We ran ωB97M-V//r2SCAN+rVV10 on the reaction GaCl3 → GaCl2* + Cl* at a full inhibitor layer of (dimethylamino)trimethylsilane (bound by SiMe3(NMe2) + H* → SiC3H9* + C2H7N; 2.5 per nm²), less one molecule per cell, on amorphous HfO2 with 6.7 OH per 100 Å² of surface (surface cell area 1.19 nm²) (remark: not checked against measurements; one patch of a glass that a learned potential made) and found that its reaction energy before product desorption, relative to the separated reactants is -2.23 eV.
We ran optB88-vdW//r2SCAN+rVV10 on the reaction MoCl5 → MoCl4* + Cl* at a full inhibitor layer of p-toluidine (bound by toluidine → C7H8N* + ½ H2; 5.6 per nm²), less one molecule per cell, on clean TiN(100) (surface cell area 1.78 nm²) (remark: not checked against measurements) and found that its reaction energy before product desorption, relative to the separated reactants is 0.18 eV.